Computed values

Q: What does CCSD(T)//ωB97X-D3(BJ) give for the removal of one hydrogen atom from an isolated SiHBr molecule to leave SiBr (remark: not checked against measurements)?
A: The energy required to break the bond at T = 0 K is 3.08 eV.

Q: What does B2GP-PLYP-D3(BJ)//ωB97X-D3(BJ) give for the gas-phase dissociation MoMeF → MoF + CH3 (remark: not checked against measurements)?
A: The energy required to break the bond at T = 0 K is 2.44 eV.

Q: What does CCSD(T)//ωB97X-D3(BJ) give for the gas-phase dissociation Sb(iPr)Cl2 → SbCl2 + iPr (remark: not checked against measurements)?
A: The energy required to break the bond at T = 0 K is 2.33 eV.

Q: What does PBE0-D3(BJ)//ωB97X-D3(BJ) give for the gas-phase dissociation ZnEt(SH) → ZnEt + SH (remark: not checked against measurements)?
A: The energy required to break the bond at T = 0 K is 3.59 eV.

Task: estimate the PBE0-D3(BJ)//ωB97X-D3(BJ) result for the gas-phase dissociation TiCl4(NH3) → TiCl4 + NH3 (remark: not checked against measurements).
Answer: energy required to break the bond at T = 0 K 0.67 eV

Task: estimate the ωB97M-V//ωB97X-D3(BJ) result for the gas-phase dissociation SiPh(OMe)3 → SiPh(OMe)2 + OCH3 (remark: not checked against measurements).
Answer: energy required to break the bond at T = 0 K 5.29 eV

Q: What does PBE0-D3(BJ)//ωB97X-D3(BJ) give for the gas-phase dissociation TaH2 → TaH + H (remark: not checked against measurements; a ground state's spin is unsure)?
A: The energy required to break the bond at T = 0 K is 2.96 eV.

Q: What does B2GP-PLYP-D3(BJ)//ωB97X-D3(BJ) give for the gas-phase dissociation GaCl2(NMe3) → GaCl(NMe3) + Cl (remark: not checked against measurements)?
A: The energy required to break the bond at T = 0 K is 2.67 eV.

Q: What does ωB97M-V//ωB97X-D3(BJ) give for the gas-phase dissociation Ta(NtBu)H2 → TaH2 + NtBu (remark: not checked against measurements; a ground state's spin is unsure)?
A: The energy required to break the bond at T = 0 K is 6.30 eV.

Task: estimate the B2GP-PLYP-D3(BJ)//ωB97X-D3(BJ) result for the removal of one chlorine atom from an isolated TiClBr₂ molecule to leave TiBr₂ (remark: not checked against measurements).
Answer: energy required to break the bond at T = 0 K 4.44 eV

Q: What does CCSD(T)//ωB97X-D3(BJ) give for the removal of one iodine atom from an isolated BCl₂I molecule to leave BCl₂ (remark: not checked against measurements)?
A: The energy required to break the bond at T = 0 K is 3.36 eV.

Task: estimate the PBE0-D3(BJ)//ωB97X-D3(BJ) result for the gas-phase dissociation TiCl3(OEt) → TiCl2(OEt) + Cl (remark: not checked against measurements).
Answer: energy required to break the bond at T = 0 K 3.96 eV

Task: estimate the ωB97M-V//ωB97X-D3(BJ) result for the removal of one chlorine atom from an isolated ZrCl₂(NH₂) molecule to leave ZrCl(NH₂) (remark: not checked against measurements; a ground state's spin is unsure).
Answer: energy required to break the bond at T = 0 K 5.46 eV

Task: estimate the r²SCAN-D4//ωB97X-D3(BJ) result for the gas-phase dissociation Si(allyl)(OMe)3 → Si(allyl)(OMe)2 + OCH3 (remark: not checked against measurements).
Answer: energy required to break the bond at T = 0 K 4.66 eV

Q: What does r²SCAN-D4//ωB97X-D3(BJ) give for the gas-phase dissociation WO2I2 → WOI2 + O (remark: not checked against measurements)?
A: The energy required to break the bond at T = 0 K is 7.25 eV.

Task: estimate the r²SCAN-D4//ωB97X-D3(BJ) result for the removal of one bromine atom from an isolated SiBr₃ molecule to leave SiBr₂ (remark: not checked against measurements).
Answer: energy required to break the bond at T = 0 K 2.49 eV

Task: estimate the PBE0-D3(BJ)//ωB97X-D3(BJ) result for bond scission in a free ZrCl(NH₂) molecule to form ZrCl and NH₂ (remark: not checked against measurements; a ground state's spin is unsure).
Answer: energy required to break the bond at T = 0 K 4.34 eV

Task: estimate the CCSD(T)//ωB97X-D3(BJ) result for the gas-phase dissociation SFCl → SCl + F (remark: not checked against measurements).
Answer: energy required to break the bond at T = 0 K 3.48 eV

Task: estimate the r²SCAN-D4//ωB97X-D3(BJ) result for the removal of one sulfur atom from an isolated MoSCl molecule to leave MoCl (remark: not checked against measurements).
Answer: energy required to break the bond at T = 0 K 4.52 eV

Task: estimate the r²SCAN-D4//ωB97X-D3(BJ) result for the gas-phase dissociation GeMe3(NSi2H6) → GeMe3 + NSi2H6 (remark: not checked against measurements).
Answer: energy required to break the bond at T = 0 K 3.88 eV

Q: What does r²SCAN-D4//ωB97X-D3(BJ) give for the removal of one hydrogen atom from an isolated IrH₂ molecule to leave IrH (remark: not checked against measurements)?
A: The energy required to break the bond at T = 0 K is 3.12 eV.

Q: What does PBE0-D3(BJ)//ωB97X-D3(BJ) give for the gas-phase dissociation SeH(tBu) → Se(tBu) + H (remark: not checked against measurements)?
A: The energy required to break the bond at T = 0 K is 3.15 eV.

Task: estimate the CCSD(T)//ωB97X-D3(BJ) result for the gas-phase dissociation SbMe2(SMe) → SbMe(SMe) + CH3 (remark: not checked against measurements).
Answer: energy required to break the bond at T = 0 K 2.40 eV

Q: What does r²SCAN-D4//ωB97X-D3(BJ) give for bond scission in a free Ni(CO)₂(OH₂) molecule to form Ni(CO)₂ and H₂O (remark: not checked against measurements)?
A: The energy required to break the bond at T = 0 K is 0.70 eV.